Simulation summary

| compound | case | theory | remark | result |
|---|---|---|---|---|
| aqueous cleavage of the Si-Si bond of Si(OSiH3)3-SiH3 (a cluster model of silicon under its native oxide) by F⁻ | plus 3 explicit H2O, etchant conc. 1 M, proceeding associatively | LC-ωPBE-D3(BJ)/SMD//B3LYP-D4 | this method missed its lab check; in ωB97M-V/SMD it lies below a neighboring minimum, so is no barrier from that side | Gibbs energy of the first transition state relative to the separated reactants (Si-F forms, 25 °C) 50.4 kJ/mol |
| aqueous oxidation of the Si-H bond of Si(OSiH3)3-H (a cluster model of silicon's native oxide) by H2O2 with HF | multi-step oxidation pathway, 3 extra explicit waters, 1 mol L⁻¹ pre-associated etchant | ωB97M-V/SMD//B3LYP-D4 | this method missed its lab check; in ωB97M-V/SMD it lies below a neighboring minimum, so is no barrier from that side | Gibbs energy of the first transition state relative to the separated reactants (Si-O forms and H transfer, 25 °C) 78.6 kJ/mol |
| aqueous cleavage of the Sn-O bond of Sn(CH3)(OH)2-OSn(OH)2CH3 (a cluster model of a tin-oxo resist) by acetic acid | 3 extra explicit H2O, [etchant] = 1 M, incoming ligand coordinates to the metal first | LC-ωPBE-D3(BJ)/SMD//B3LYP-D4 | this method missed its lab check; no saddle was found, so a constrained structure stands in for it; includes the metal's uptake of water; the metal may hold too few waters; forms with a further bridge, which can be much lower, were left out | Gibbs energy of the first transition state relative to the separated reactants (Sn-O forms, 25 °C) 3.3 kJ/mol; Gibbs energy of the second transition state relative to the separated reactants (Sn-O forms and Sn-O breaks, 25 °C) -4.5 kJ/mol |
| aqueous-phase H2O2 oxidation of the Si-Si bond in a SiH2(OH)-Si(GeH3)3 cluster representing SiGe | stepwise oxidative pathway, 1 M etchant, 3 added explicit waters | r²SCAN-D4/SMD//B3LYP-D4 | this method missed its lab check; in ωB97M-V/SMD it lies below a neighboring minimum, so is no barrier from that side | Gibbs energy of the first transition state relative to the separated reactants (Si-O forms and 2 H transfers, 25 °C) 63.0 kJ/mol; Gibbs energy of the second transition state relative to the separated reactants (2 H transfers, 25 °C) 63.6 kJ/mol |